vacant O site near the interface of SiO2 on the (001) surface of Si0.5Ge0.5 strained to Si, interface 1, depth 0.4 Å into a-SiO2, 2 silicon neighbors | HISS (remark: one site in one model; one charge is only metastable; the same calculation in HSE06 missed its lab check) | Fermi level position above the Si0.5Ge0.5 VBM where the stable charge state changes between +2 and +1 -0.04 eV | Fermi level position above the Si0.5Ge0.5 VBM where the stable charge state changes between +2 and 0 -1.44 eV | Fermi level position above the Si0.5Ge0.5 VBM where the stable charge state changes between +1 and 0 -2.85 eV